Simulation summary

non-polar orthorhombic Hf$_{0.75}$Zr$_{0.25}$O$_2$ (space group Pbcn) doped with 6.25 cat.% La and charge-balanced by oxygen vacancies on 1.56% of oxygen sites, stress-free, Hf$_{23}$Zr$_7$La$_2$O$_{63}$ SQS supercell, one configuration by DFT-PBEsol (remark: not checked against measurements) -> energy referenced to the polar Pca21 structure 82.9 meV per formula unit
antipolar orthorhombic Pbca HfO$_2$ with cation fractions of 3.12% scandium and 3.12% vanadium, stress-free, Hf$_{30}$ScVO$_{64}$ SQS supercell, one configuration by r2SCAN+rVV10 (remark: not checked against measurements) -> energy referenced to the polar Pca21 structure -14.4 meV per formula unit
t-phase HfO$_2$ (P42/nmc) anion-doped with Se on 1.56% of the anion sublattice, no external stress, supercell composition Hf$_{32}$O$_{63}$Se by DFT (LDA) (remark: the same calculation in r2SCAN+rVV10 missed its lab check; the tetragonal cell is distorted, and is tetragonal only on average) -> energy referenced to the polar Pca21 structure 70.2 meV per formula unit
tetragonal P42/nmc ZrO$_2$ with Al substituting 3.12% of the cation sites and Cl substituting 1.56% of the anion sites, stress-free, Zr$_{31}$AlO$_{63}$Cl SQS supercell, one configuration by r2SCAN+rVV10 (remark: this method missed its lab check) -> energy referenced to the polar Pca21 structure 19.0 meV per formula unit
monoclinic ZrO$_2$, space group P21/c, doped with europium (6.25% of cation sites) and containing 1.56% compensating oxygen vacancies, stress-free, Zr$_{30}$Eu$_2$O$_{63}$ SQS supercell, one configuration by DFT-PBEsol (remark: not checked against measurements) -> energy referenced to the polar Pca21 structure -39.3 meV per formula unit
monoclinic (P21/c) Hf0.5Zr0.5O2 with La on 3.12% of the cation sites and F on 1.56% of the anion sites, stress-free, one quasi-random Zr16Hf15LaO63F cell by r2SCAN+rVV10 (remark: not checked against measurements) -> energy referenced to the polar Pca21 structure -31.0 meV per formula unit
Ca-Ta co-doped Pbcn HfO$_2$ (6.25 cat.% Ca, 12.5 cat.% Ta), stress-free, Hf$_{26}$Ta$_4$Ca$_2$O$_{64}$ SQS supercell, one configuration by DFT (r2SCAN) (remark: not checked against measurements) -> energy referenced to the polar Pca21 structure 4.5 meV per formula unit
Ca-Mo co-doped Pbcn HfO$_2$ (3.12 cat.% Ca, 3.12 cat.% Mo), stress-free, Hf$_{30}$CaMoO$_{64}$ SQS supercell, one configuration by DFT (r2SCAN) (remark: not checked against measurements) -> energy referenced to the polar Pca21 structure 12.2 meV per formula unit
antipolar orthorhombic (Pbca) Hf0.5Zr0.5O2 with Li on 6.25% of the cation sites and compensating vacancies on 4.69% of the O sites, stress-free, one quasi-random Hf15Zr15Li2O61 cell by DFT (r2SCAN) (remark: not checked against measurements; the polar phase is strongly distorted) -> energy referenced to the polar Pca21 structure -4.2 meV per formula unit
monoclinic (P21/c) ZrO2 with S on 6.25% of the anion sites, stress-free, Zr32O60S4 cell by HSE06 on r2SCAN+rVV10 geometries (remark: not checked against measurements) -> energy referenced to the polar Pca21 structure -77.6 meV per formula unit
Pbcn-phase ZrO$_2$ supercell with substitutional doping of 6.25 La per 100 cations and 3.12 Cl per 100 anions, stress-free, Zr$_{30}$La$_2$O$_{62}$Cl$_2$ SQS supercell, one configuration by DFT (r2SCAN) (remark: not checked against measurements) -> energy referenced to the polar Pca21 structure 20.0 meV per formula unit
tetragonal P42/nmc HfO$_2$ with Al substituting 6.25% of the cation sites and H substituting 3.12% of the anion sites, stress-free, Hf$_{30}$Al$_2$O$_{62}$H$_2$ SQS supercell, one configuration by r2SCAN+rVV10 (remark: this method missed its lab check) -> energy referenced to the polar Pca21 structure 45.5 meV per formula unit
antipolar orthorhombic Pbca ZrO$_2$ with cation fractions of 12.5% lanthanum and 6.25% molybdenum, stress-free, Zr$_{26}$La$_4$Mo$_2$O$_{64}$ SQS supercell, one configuration by r2SCAN+rVV10 (remark: not checked against measurements) -> energy referenced to the polar Pca21 structure 2.9 meV per formula unit
monoclinic (P21/c) ZrO2 with Ca on 6.25% of the cation sites and W on 6.25% of the cation sites, stress-free, one quasi-random Zr28Ca2W2O64 cell by r2SCAN+rVV10 (remark: not checked against measurements) -> energy referenced to the polar Pca21 structure -23.6 meV per formula unit
(Ca, Nb)-codoped t-ZrO$_2$ (P42/nmc) with dopants on 6.25% and 12.5% of cation sites, respectively, stress-free, Zr$_{26}$Nb$_4$Ca$_2$O$_{64}$ SQS supercell, one configuration by DFT (r2SCAN) (remark: the same calculation in r2SCAN+rVV10 missed its lab check; the tetragonal cell has distorted in this method) -> energy referenced to the polar Pca21 structure 12.8 meV per formula unit
tetragonal (P42/nmc) HfO2 with Sc on 9.38% of the cation sites and V on 9.38% of the cation sites, stress-free, one quasi-random Hf26Sc3V3O64 cell by DFT-PBEsol (remark: the same calculation in r2SCAN+rVV10 missed its lab check; the tetragonal cell is distorted, and is tetragonal only on average) -> energy referenced to the polar Pca21 structure -1.1 meV per formula unit
HfO$_2$ in the tetragonal P42/nmc structure with Ag replacing 6.25% of the cations, charge-balanced by vacancies on 4.69% of the O sites, stress-free, Hf$_{30}$Ag$_2$O$_{61}$ SQS supercell, one configuration by HSE06 on r2SCAN+rVV10 geometries (remark: the same calculation in r2SCAN+rVV10 missed its lab check; the tetragonal cell is distorted, and is tetragonal only on average) -> energy referenced to the polar Pca21 structure -22.6 meV per formula unit
tetragonal (P42/nmc) Hf0.5Zr0.5O2 with Al on 12.5% of the cation sites and Mo on 6.25% of the cation sites, stress-free, one quasi-random Hf13Zr13Al4Mo2O64 cell by DFT-PBEsol (remark: the same calculation in r2SCAN+rVV10 missed its lab check; the tetragonal cell is distorted, and is tetragonal only on average) -> energy referenced to the polar Pca21 structure -43.4 meV per formula unit
monoclinic HfO$_2$, space group P21/c, doped with praseodymium (6.25% of cation sites) and containing 1.56% compensating oxygen vacancies, stress-free, Hf$_{30}$Pr$_2$O$_{63}$ SQS supercell, one configuration by HSE06 on r2SCAN+rVV10 geometries (remark: not checked against measurements) -> energy referenced to the polar Pca21 structure -43.3 meV per formula unit
Sr-Nb co-doped Pbcn HfO$_2$ (3.12 cat.% Sr, 6.25 cat.% Nb), stress-free, Hf$_{29}$Nb$_2$SrO$_{64}$ SQS supercell, one configuration by DFT (r2SCAN) (remark: not checked against measurements) -> energy referenced to the polar Pca21 structure 15.9 meV per formula unit
antipolar orthorhombic Pbca ZrO$_2$ with cation fractions of 6.25% magnesium and 12.5% tantalum, stress-free, Zr$_{26}$Ta$_4$Mg$_2$O$_{64}$ SQS supercell, one configuration by DFT (r2SCAN) (remark: not checked against measurements) -> energy referenced to the polar Pca21 structure -3.0 meV per formula unit
vacancy-compensated Gd-doped Hf$_{0.25}$Zr$_{0.75}$O$_2$ in the antipolar Pbca structure, 12.5% Gd on cation sites, 3.12% V_O on O sites, stress-free, Zr$_{21}$Hf$_7$Gd$_4$O$_{62}$ SQS supercell, one configuration by DFT (r2SCAN) (remark: not checked against measurements; the polar phase is strongly distorted; a more distorted form of the stress-free polar phase is lower) -> energy referenced to the polar Pca21 structure -22.0 meV per formula unit
Sc-Mo co-doped m-HfO$_2$ (P21/c), 12.5 cat% Sc and 6.25 cat% Mo, stress-free, Hf$_{26}$Sc$_4$Mo$_2$O$_{64}$ SQS supercell, one configuration by DFT (r2SCAN) (remark: not checked against measurements) -> energy referenced to the polar Pca21 structure -61.5 meV per formula unit
monoclinic (P21/c) Hf0.5Zr0.5O2 with Mg on 3.12% of the cation sites, compensating vacancies on 1.56% of the O sites and uncompensated vacancies on 1.56% of the O sites, stress-free, one quasi-random Zr16Hf15MgO62 cell by DFT-PBEsol (remark: not checked against measurements) -> energy referenced to the polar Pca21 structure -47.9 meV per formula unit